Calculated properties

Compound & Symmetry & Theory & Cell volume per atom [Å³/atom] \\
\hline
Ge2As2Te5 & P-3m1 & LDA & 25.7 \\